Calculated properties

## (11-20) SrLi$_{4}$As$_{2}$ surface in R-3m, no. 166, 4.4 Å film
DFT (LDA) results
surface formation energy: 0.8 J/m²

## ZnRh$_{9}$Ti$_{2}$ in P4/mmm, no. 123, neutral Rh vacancy (site 3 of 4), 48-atom cell, from the pure elements
PET-MAD-S 1.6 (machine-learned potential) results
formation energy E$_{f}$: 2.2 eV

## CdMgSTe in P3m1, no. 156, Se-for-Te substitution (site 1 of 3), 1 in 12
DFT-HSE06 results
calculated widest band gap in the vicinity of the Fermi level: 1.509 eV
calculated energy separation between the highest filled and lowest empty states: 1.509 eV

## (100) CuCsSe surface in Cmcm, no. 63, 5.4 Å film
DFT-PBEsol results
electron affinity χ: 0.8 eV